[CrF3(H2O)2]- in aqueous media, square pyramidal, quintet by ωB97M-V/SMD//B3LYP-D4 with no outer waters => lowest Wiberg index of any chromium–fluorine bond 0.34, greatest Wiberg index W(Cr–F) 0.36, WBI_min(Cr–OH2) 0.08, largest Cr–O(water) Wiberg bond index 0.21